Computed values

iPrNH2 adsorbed on α-cristobalite SiO2(101) with 4.9 single silanols per nm², molecular adsorption, coverage 0.61 nm⁻² by r2SCAN+rVV10 => Q_Bader(adsorbate), net 0.11 e, E_vac(after adsorption) − E_vac(before adsorption) -0.36 eV
Si-terminated MoSi2(10-11) slab (hexagonal bulk structure) with Mo(OH) adsorbed by rev-vdW-DF2 => adsorbate net charge from Bader charge analysis 0.09 e, work function change upon adsorption at one adsorbate per 1.07 nm² -0.25 eV, highest adsorbate normal-mode frequency (harmonic approximation) 3677 cm⁻¹
SiClF2 adsorbed on Si-terminated NiSi2(111) by rev-vdW-DF2 => adsorbate net charge from Bader charge analysis -0.27 e, work function change upon adsorption at one adsorbate per 1.15 nm² 0.41 eV, highest adsorbate normal-mode frequency (harmonic approximation) 886 cm⁻¹
Hf(OEt)4 adsorbed on bare Cu2O(111), molecular adsorption, coverage 0.81 nm⁻² by r2SCAN+rVV10 => Q_Bader(adsorbate), net 0.05 e, E_vac(after adsorption) − E_vac(before adsorption) -0.71 eV
SiMe4 adsorbed on Si(100)-(2×1), with one F on each dimer atom, molecular adsorption, coverage 0.85 nm⁻² by r2SCAN+rVV10 => Q_Bader(adsorbate), net 0.04 e, E_vac(after adsorption) − E_vac(before adsorption) -0.20 eV
SiH4 adsorbed on bare monoclinic ZrO2(001), coverage 0.93 per nm², intact by r2SCAN+rVV10 (remark: the surface is metastable, as it has a lower form; at best metastable, as a reacted form is lower in r2SCAN+rVV10; a bond of the surface opens) => Q_Bader(adsorbate), net 0.22 e, E_vac(after adsorption) − E_vac(before adsorption) -0.03 eV
BC on the (111) surface of rhodium by rev-vdW-DF2 => adsorbate net charge from Bader charge analysis -0.24 e, work function change upon adsorption at one adsorbate per 1.01 nm² 0.08 eV, highest adsorbate normal-mode frequency (harmonic approximation) 996 cm⁻¹
tricarbonyl(2,3-dimethylbutadiene)ruthenium adsorbed on bare Ru(0001), coverage 0.99 per nm², intact by r2SCAN+rVV10 (remark: at best metastable, as a reacted form is lower in r2SCAN+rVV10) => Q_Bader(adsorbate), net -1.48 e, ΔΦ -1.03 eV